With r2SCAN+D3(BJ)-ATM, we obtain for a neutral interstitial O atom (O_i) in ordered Hf0.875Ti0.125C [P4/mmm, #123] (32-atom host supercell, chemical potentials taken from the elemental phases) a defect formation energy of 0.6 eV.
Calculations on a neutral Sn-on-Au antisite defect (Sn_Au) (11-fold site) in Au3Ca2Sn2 [C2/m, #12] (42-atom host supercell, chemical potentials taken from the elemental phases) with GAM (remark: doubtful: it includes the strain energy of another functional's geometry) yield a defect formation energy of 1.3 eV.
With SevenNet-0 (machine-learned potential), we obtain for a neutral O vacancy defect (Vac_O) (next to 3 Y) in barium yttrium oxide [Cmcm, #63] (28-atom host supercell, chemical potentials taken from the elemental phases) a defect formation energy of 6.3 eV.
With HSE06, we obtain for a neutral Bi vacancy defect (Vac_Bi) (site 1 of 3) in Bi3SbY4 [P2/c, #13] (32-atom host supercell, chemical potentials taken from the elemental phases) (remark: doubtful: it includes the strain energy of another functional's geometry) a defect formation energy of 3.1 eV.